First-principles data

The band of the antisymmetric deformation of CH3 bonded to Si (2 modes per cell) at the reacting site after the step SiH3CH3(g) → SiH2CH3* + H* (at neighbouring atoms of two dimers in one row (bare Ge and bare Ge)) on clean Si(001)-2×1 (2.4 nm² cell) was studied in rev-vdW-DF2 (remark: not checked against measurements; the product may have lower forms), where its infrared intensity I_⊥ (per cell, field perpendicular to the surface plane) equals 0.1 km/mol. The band of the C-C stretch of CH bonded to two C and Ru (mixed with the skeletal bend at Ru bonded to five C and two O; the lower in wavenumber of 2 such; one mode per cell) at the reacting site after the step O-H* + RuCp2 → O-Ru(C5H5)* + CpH on α-cristobalite SiO2(101) with a single-silanol density of 4.9 nm⁻² (1.6 nm² cell) was studied in GGA-PBEsol (remark: not checked against measurements; the product may have lower forms), where its infrared intensity I_⊥ (per cell, field perpendicular to the surface plane) equals 6.5 km/mol.